First-principles data

Compound	Space group	Theory	Intensity reflection coefficient at 450 nm [%]	Intensity reflection coefficient at 550 nm [%]	Intensity reflection coefficient at 633 nm [%]	Intensity reflection coefficient at 650 nm [%]
tetragonal YZnSi	I4_1md, No. 109	r2SCAN	41	40	41	40
tetragonal ScZr2Sn2	P4/mbm, No. 127	r2SCAN	44	47	47	48
tetragonal Ti5SiB2	I4/mcm, No. 140	r2SCAN	46	50	52	52
monoclinic Mg3ZnGa	C2/m, No. 12	r2SCAN	80	79	74	73